Within r²SCAN, LiPd2Al [Fm-3m] is found to have a volume of 13.4 Å³/atom. LuSr11Ba24O36 [Pmmm, No. 47] (without spin polarization) was studied in r²SCAN0, where its volume equals 19.4 Å³/atom. Sc3Se2S2 [Cmmm, No. 65] was studied in r²SCAN, where its volume equals 21.1 Å³/atom. YAl7C32N16H32Br24 [C2, No. 5] was studied in r²SCAN+D4, where its volume equals 15.8 Å³/atom.